Calculated properties

crystal  symmetry  system  functional  result
trigonal barium cobalt niobate(0001)  P-3m1  half a layer of Co termination above BaO₃  r2SCAN+U  shift of the outer Co atoms toward the vacuum, relative to the slab midplane -0.54 angstrom
orthorhombic CaAuAl intermetallic  Pnma  (001) facet, Ca termination above Au  DFT-r2SCAN  shift of the outer Ca atoms toward the vacuum, relative to the slab midplane 0.02 angstrom
rhombohedral zirconium iron germanide ZrFe₆Ge₄(01-12)  R-3m  Ge termination above 2 Fe  DFT-r2SCAN  shift of the outer Ge atoms toward the vacuum, relative to the slab midplane -0.02 angstrom
monoclinic S₅Sc₆Si(010)  C2/m  Sc₂S₂ termination above Sc₂SiS  DFT-r2SCAN  shift of the outer Sc atoms toward the vacuum, relative to the slab midplane -0.17 angstrom; shift of the outer S atoms toward the vacuum, relative to the slab midplane 0.06 angstrom
La3Pt3Bi4  I-43d  (100) surface, ending in half a plane of La2Pt2 over 2 Bi  r2SCAN+rVV10  shift of the outer La atoms toward the vacuum, relative to the slab midplane -0.52 angstrom; shift of the outer Pt atoms toward the vacuum, relative to the slab midplane -0.60 angstrom
orthorhombic BaMnO₂Se(131)  Cmcm  MnO termination above O  DFT-r2SCAN  shift of the outer O atoms toward the vacuum, relative to the slab midplane -0.34 angstrom; shift of the outer Mn atoms toward the vacuum, relative to the slab midplane -0.68 angstrom
rhombohedral zirconium niobium carbide ZrNb₃C₄(01-12)  R-3m  half a layer of C termination above half a layer of Nb, half a layer of C and ZrNb  DFT-r2SCAN  shift of the outer C atoms toward the vacuum, relative to the slab midplane -0.22 angstrom
tetragonal silver ruthenium oxide AgRuO₄(103)  I4₁/a  AgO termination above O  DFT-r2SCAN  shift of the outer O atoms toward the vacuum, relative to the slab midplane 0.03 angstrom; shift of the outer Ag atoms toward the vacuum, relative to the slab midplane -0.35 angstrom
Ba3As4  Fdd2  (100) surface, ending in As over As and 3 Ba  r2SCAN+rVV10  shift of the outer As atoms toward the vacuum, relative to the slab midplane -2.22 angstrom
orthorhombic zirconium nitride Zr₄N(110)  Cmce  2 Zr termination above N  DFT-r2SCAN  shift of the outer Zr atoms toward the vacuum, relative to the slab midplane -0.28 angstrom
schiavinatoite (BNbO₄)  -  (110) facet, 2 O termination above NbB  DFT-r2SCAN  shift of the outer O atoms toward the vacuum, relative to the slab midplane 0.10 angstrom
orthorhombic barium indium niobium oxide Ba₄InNbO₈(111)  Cmmm  O termination above 2 Ba  DFT-r2SCAN  shift of the outer O atoms toward the vacuum, relative to the slab midplane -0.06 angstrom
Sc4CSb2  I4/mmm  (001) surface, ending in Sc over Sb  DFT-r2SCAN  shift of the outer Sc atoms toward the vacuum, relative to the slab midplane -0.11 angstrom
Sc5S6  C2/m  (131) surface, ending in Sc5S6 over Sc5S6  DFT-r2SCAN  shift of the outer Sc atoms toward the vacuum, relative to the slab midplane -0.18 angstrom
tetragonal FeCo₃ intermetallic  P4/mmm  (100) facet, half a layer of Co termination above FeCo  DFT-r2SCAN  shift of the outer Co atoms toward the vacuum, relative to the slab midplane -0.25 angstrom
rhombohedral NaAsF6  R-3  (01-12) surface, ending in F over 2 F  DFT-r2SCAN  shift of the outer F atoms toward the vacuum, relative to the slab midplane 0.03 angstrom